Calculated properties

* La2GeCl2 (space group R-3m): r2SCAN+rVV10 density 4.57 g/cm³, energy above competing phases 18 meV/atom, cohesive energy 5.03 eV/atom
* YAl (space group Cmcm): DFT (r2SCAN) volume 24.8 Å³/atom
* Cu2NiSiO5 (space group C2/m), double counting: following, kelvin: 600: r2SCAN+DMFT at 600 K magnetic ions' share of the states at the poorer edge of the gap by DMFT, taken as 0 if there is no gap or a wide band sets it 46 %
* ordered Mg0.5Cd0.5S (space group P-4m2): Boltzmann equation in r2SCAN+rVV10 share of the lattice thermal conductivity that is tunnelling between modes at 300 K by the Boltzmann equation in r2SCAN 0.71 %, ratio of the best direction's lattice thermal conductivity to the worst's at 300 K by the Boltzmann equation in r2SCAN 1.38, lattice thermal conductivity in its worst direction at 300 K by the Boltzmann equation in r2SCAN 8.99 W/(m K), mean width of the phonons, as a share of their frequency, at 300 K by the Boltzmann equation in r2SCAN 1.42 %, mean lattice thermal conductivity in r2SCAN with dispersion forces at 300 K 11.3 W/(m K)
* LiMg2InTe4 (space group I-42m): DD-RSH-CAM with spin-orbit coupling theoretical band gap 2.98 eV
* Na2(C3H6O4SCl)2·H2O (space group C2/c): r2SCAN+rVV10 energy of formation -0.84 eV/atom
* K2Mg2Be3F12 (space group P213): hybrid DFT (HSE06) theoretical band gap 9.47 eV
* Ti4NiC2 (space group Cmcm): DFT (r2SCAN) volume 12.4 Å³/atom
* Sn4Se3S (space group Pm): r2SCAN+rVV10 volume 26.6 Å³/atom
* CsTlPb (space group Cm): DFT (PBEsol) net moment 0.00 μB/atom
* Cu2ScTe3 (space group C2/m), (10-1)-oriented surface: r2SCAN+rVV10 surface energy 0.42 J/m2
* Mo2SbAs3O12 (space group Pm): DFT (r2SCAN) lattice thermal conductivity along a at 300 K by the Boltzmann equation in r2SCAN 2.48 W/(m K), lattice thermal conductivity along b at 300 K by the Boltzmann equation in r2SCAN 4.75 W/(m K), lattice thermal conductivity along c at 300 K by the Boltzmann equation in r2SCAN 3.19 W/(m K), free path beyond which half of the heat is carried at 300 K by the Boltzmann equation in r2SCAN 8.9 nm, mean lattice thermal conductivity with one isotope of each element at 300 K by the Boltzmann equation in r2SCAN 3.49 W/(m K), share of the heat-carrying phonons' scattering that is by four-phonon collisions at 300 K by the Boltzmann equation in r2SCAN 11.5 %
* cubic Sb2O3: HSE06, with r2SCAN's spin-orbit correction theoretical band gap in the photodiode 3.96 eV
* β-Mg2V2O7: hybrid DFT (HSE06) theoretical band gap 4.32 eV
* CsMgSbTe3 (space group Cmc21), (001)-oriented surface: r2SCAN+rVV10 surface energy 0.26 J/m2
* Sr2TmTaO6 (space group Imm2), (100)-oriented surface: DFT (r2SCAN) (remark: perhaps lowered by a distortion) surface energy 1.19 J/m2
* NaGaSi2O6 (space group C2/c): Boltzmann equation in r2SCAN share of the lattice thermal conductivity that is tunnelling between modes at 300 K by the Boltzmann equation in r2SCAN 7.46 %, ratio of the best direction's lattice thermal conductivity to the worst's at 300 K by the Boltzmann equation in r2SCAN 1.66, lattice thermal conductivity in its worst direction at 300 K by the Boltzmann equation in r2SCAN 5.59 W/(m K), mean width of the phonons, as a share of their frequency, at 300 K by the Boltzmann equation in r2SCAN 1.68 %, mean lattice thermal conductivity in r2SCAN at 300 K 6.9 W/(m K)
* tetragonal CaTiO3 (space group I4/mcm), (100)-oriented surface: DFT (r2SCAN) ionization energy 6.55 eV
* Mg3VO4 (space group P2/c): r2SCAN+U volume 9.5 Å³/atom
* Fe13Ge2 (space group C2/m): DFT (r2SCAN) largest atomic moment 2.78 μB, magnetisation 2.18 T, size of the spin polarisation at Fermi level 27 %, lead of parallel spins over the best other order 75 meV per magnetic atom
* zinc-blende CdTe (space group F-43m): r2SCAN+rVV10 theoretical band gap 1.15 eV; vs observed: band gap 1.43 eV (zincblende, 298 K)
* Cu8Si (space group I4/mmm): anisotropic Eliashberg theory in r2SCAN superconducting temperature by anisotropic Eliashberg theory in r2SCAN, with any correction for spin-orbit coupling 0.0 K
* Cr3Rh7 (space group C2/m), (30-1)-oriented surface: DFT (r2SCAN) surface energy 2.55 J/m2
* GdMoO5 (space group P21/c), (100) surface: DFT (r2SCAN) surface energy 0.52 J/m2